DFT results

When Cr on Ga's site in Ga3Al2P3S3 [Pmm2] (site 2h at 0.5 0.17 0.49) is calculated with r2SCAN with HSE06 band edges, the unpaired electron count at charge +1 is 2, the unpaired electron count at charge 0 is 3, the unpaired electron count at charge -1 is 4 and the unpaired electron count at charge -2 is 5.